DFT results

compound; case; functional; remark; formation energy at the most stable site in charge state +1 [eV]; energy of formation at the most favourable site (charge -1, only the hydride included at -1) [eV]; formation energy E_f at the most favorable site for OH with two neighboring trapped electrons at charge -1 [eV]
H interstitial in amorphous In-Hf-O (In:Hf = 5:1); 155-atom cell, configuration 2, Fermi energy at the conduction band edge, ½H2 reference; HISS; "a learned potential made the glass; not checked against measurements"; -0.69; 0.55; 0.38